Within r2SCAN+rVV10, monoclinic Al2 Br1 I1 Se2 (Cm) is found to have a conduction-band effective mass along b of 0.17 m0 and an electron effective mass along c of 1.0 m0.